{"compound": "one additional O atom incorporated in an amorphous Ti₄₂C₁₇N₄₁ matrix", "system": "averaged over structural models, excluding tunneling", "method": "RPBE + harmonic transition-state theory on rescaled r²SCAN geometries and vibrations", "remark": "not checked against measurements; a most stable site has a host atom moved to another place, and a lower one may have been missed; an unconverged hop may be higher; a cell of the glass isn't fully settled; the settled glass's own saddles weren't calculated, which makes the barrier unsure; for H in metallic glasses such barriers are mostly above the measured ones; a learned potential made the glass; may be off by several orders of magnitude", "decadic logarithm of the 25 °C diffusion constant in m²/s": -58.6, "decadic logarithm of the 100 °C diffusion constant in m²/s": -48.1, "decadic logarithm of the 400 °C diffusion constant in m²/s": -29.7}
{"compound": "rutile stannic oxide", "system": "N on the O site, M_tot = 2 μ_B at q = +1, M_tot = 1 μ_B at q = 0", "method": "HISS", "remark": "one charge is never the lowest (negative U); such values missed their lab check", "vertical emission energy for recombination of a conduction band electron with the defect in charge state +1 [eV]": 1.47, "vertical optical ionization energy, hole to the valence band, initial charge state +1 [eV]": 2.58}
{"compound": "short-circuited TiN(111)/Pca2_1-Hf₀.₅Zr₀.₅O₂(001)/TiN(111) heterostructure with each electrode terminated by its Ti plane", "system": "8 cation planes thick, ordered alloy, rock-salt TiN strained to fit the film, abrupt single-domain model, polarization counted from cubic fluorite, with 1 O removed for each outermost cation at its top interface, polarized away from the top interface", "method": "RPBE on r²SCAN+rVV10 geometries", "remark": "not checked against measurements; the film became distorted at an interface", "out-of-plane electric field E_film (negative if opposed to the polarization P) [MV/cm]": -3.6}
{"compound": "the reaction Rh(C2H4)(Cp)* → Rh(Cp)* + C2H4* on Rh(100)", "method": "RPBE//rev-vdW-DF2", "remark": "this method puts whole depositions too far uphill; a bond is so stretched that an adsorbate may be little more than its pieces; a pose with a barely broken bond is lower", "ΔE of reaction with adsorbates at infinite separation [eV]": -0.54}
{"compound": "2H-WS2 (P63/mmc) with Cl on 1% of the S sites (3.7×10²⁰ cm⁻³)", "system": "bulk layered crystal, periodic array of neutral dopants, at the undoped r2SCAN+rVV10 lattice, site symmetry m, no spin-orbit coupling", "method": "r²SCAN on r²SCAN+rVV10 geometries", "remark": "not checked against measurements; another form is close in energy, and other methods may prefer it; one dopant per cell can't show mixed charge states", "free-carrier-to-dopant ratio n_free/N_dop (carriers in host bands)": 0.00}
{"compound": "BaTiO₃ (perovskite, 8 f.u. cell, 1 Nd in place of Ba, 1 Al in place of Ti)", "system": "single SQS, zero stress, space group R3m, pseudocubic axes a ≤ b ≤ c", "method": "r²SCAN+rVV10", "remark": "this method missed its lab check; the cell is polar, so this may be a frozen ferroelectric's response", "soft-mode frequency (E ∥ a) [cm^-1]": 72, "soft TO mode frequency for E ∥ b [cm^-1]": 72, "frequency of the soft mode polarized along c [cm^-1]": 72, "fraction of the a-axis ionic permittivity due to the soft mode": 0.22, "soft-mode share of the b-axis lattice permittivity": 0.22, "relative contribution of the soft mode to the lattice dielectric constant along c": 0.22}
{"compound": "initially bare amorphous InGaZnO4, then modified (O replaced by 2 F: 7.7 per nm²)", "system": "recoil ejection of InF from the surface, kick along the outward normal to the group InF as a whole with ligands that it shared with its neighbours, which has 2 In-O, 3 In-F and 1 F-Zn bonds to the surface and whose In lies 1.78 Å below the highest atom, 1.16 nm² cell at 0 K, one trajectory after a recoil of 9.486 eV, the departing fragment being the kicked atoms with any ligands that hung on them, less any that have broken away", "method": "r²SCAN molecular dynamics", "remark": "may be off, as the trajectory didn't conserve energy well; a learned potential made the glass", "height gained by the departing fragment at t = 157.57 fs [angstrom]": 3.51, "height gained by the departing fragment at t = 214.37 fs [angstrom]": 4.02, "height gained by the departing fragment at t = 289.99 fs [angstrom]": 4.52}
{"compound": "adsorbed H₂ on Mo(110) with preadsorbed PF₃ at 3.6 per nm²", "system": "1.12 nm² of surface per periodic cell", "method": "rev-vdW-DF2", "remark": "it may split as it lands", "shortest H–Mo bond length between adsorbate and surface [angstrom]": 1.91, "d_H–H of the adsorbed species [angstrom]": 0.86}